First-principles data

crystal, symmetry, functional, bulk modulus [GPa]
Nb2AuC, Cmcm, r2SCAN, 215
AlAs2Cs2Na, Ibam, r2SCAN+rVV10, 23